DFT results

Ga2MgSi2 (I4/mmm) was studied in MACE-MPA-0 (machine-learned potential) (remark: without LO-TO splitting), where its maximum zone-center phonon frequency (no LO-TO splitting) equals 241 cm^-1.